Calculated properties

We ran MACE-MPA-0 (machine-learned potential) on WPtCu (P4/nmm) (+1% biaxial strain in the (110) plane) and found that its lowest optical phonon at the zone centre (negative if imaginary) is 40.10 cm⁻¹.
We ran SevenNet-l3i5 (machine-learned potential) on Ba2Mg3Ag (R-3m) (remark: without LO-TO splitting) and found that its top optical phonon is 202 cm⁻¹.